Calculated properties

* Ba$_2$ZnSbO$_6$ in Fm-3m: r²SCAN+rVV10 maximum atomic magnetic moment μ$_{max}$ 0.16 μ_B, magnetization 0.09 T, magnitude of the spin polarization at the Fermi level 99 %, E(lowest non-FM order) − E(FM) 7 meV per magnetic atom
* spinel ZnCo$_2$O$_4$, temperature: 300: Boltzmann equation in PET-MAD, on a structure that the potential relaxed and DFT didn't off-diagonal fraction κ$_{OD}$/κ$_L$ at room temperature (phonon Boltzmann transport, MLFF) 1.44 %, fraction of the scattering of heat-carrying phonons arising from four-phonon (4ph) processes at room temperature in a Boltzmann transport calculation with a machine learning interatomic potential (MLIP) 5.4 %, phonon mean free path at which the normalized cumulative κ$_L$ reaches 0.5 (BTE with an MLFF, T = 300 K) 157.1 nm, κ$_L$ along a at room temperature (MLIP, BTE) 51.90 W m-1 K-1, MLIP-based phonon thermal conductivity in the b direction at room temperature from Boltzmann transport theory 51.90 W m-1 K-1, c-axis lattice thermal conductivity at room temperature from the Boltzmann transport equation with a machine-learned potential 51.90 W m-1 K-1
* Cs$_2$AlTi$_2$BO$_8$ in I-42d: evGW0 from r²SCAN evGW0 direct band gap 7.32 eV
* CaZnTaN$_3$ in Cc: HSE magnetic moment 0.00 μB per atom
* PbBiTe2I in P21/m, (102) surface: r²SCAN+rVV10 surface energy 0.26 J m⁻²
* InTaO$_2$F$_2$ in P4/mmm: HSE magnetic moment 0.00 μB per atom
* TiSnO$_3$ in R-3c: r²SCAN+rVV10 magnetic moment 0.00 μB per atom
* MnFeSi$_2$ in P2$_1$: r²SCAN ρ 6.10 g/cc, energy above the convex hull of competing phases 33 meV atom⁻¹, cohesive energy (E$_{coh}$) 4.61 eV atom⁻¹, density of states at the Fermi level 0.43 per eV per atom
* Pt$_4$Zn$_3$Ga in Pmmm: GGA-PBEsol electron-phonon resistivity ρ$_e$-ph at room temperature in the lowest-resistivity direction (SOC included) 4.15 micro-ohm cm, ρ$_{max}$/ρ$_{min}$ over crystal directions (SOC included) 1.88, Ziman electron-phonon resistivity at 77 K with SOC 1.18 micro-ohm cm, phonon-limited TCR at room temperature with SOC 0.346 % per K, Drude momentum relaxation time at room temperature including spin–orbit interaction 19.5 fs, plasma frequency (PBEsol+SOC) 6.62 eV
* Lu$_3$Sc$_4$MgIr$_8$ in Pm-3m: GGA-PBEsol ρ(300 K) with SOC for 8 nm × 8 nm wire 18.3 micro-ohm cm
* Ho2CuGe3 in P3m1: r²SCAN enthalpy of formation -0.65 eV atom⁻¹
* scheelite PrVO$_4$: r²SCAN+U bulk modulus 143 GPa